We ran r2SCAN-L on Bi5As4Te (Immm, No. 71) and found that its near-Fermi-level density of states (DOS, window half-width ≈ 0.2 eV) is 0.388 states/eV per atom.